Computed values

r2SCAN with a full core hole gives an O atom (neighbours In at 2.07 Å (which has 5 O), In at 2.11 Å (5 O), In at 2.12 Å (6 O)) in low-density a-InGaZnO4 model with ρ = 5.24 g·cm⁻³ (defect-free, melt-quenched sample 1, broadened by 1 eV, energy scale aligned to the experimental peak of ZnO) (remark: not checked against measurements; a learned potential made the glass) an O K-edge XAS peak cross-section (1st of 4 peaks) of 0.93 Mb, a X-ray absorption cross-section σ at the 2nd of 4 O K-edge peaks of 0.64 Mb, an O K-edge NEXAFS cross section at the 3rd of 4 maxima of 0.81 Mb and a cross section at the 4th of 4 maxima in the O K-edge XANES of 0.46 Mb.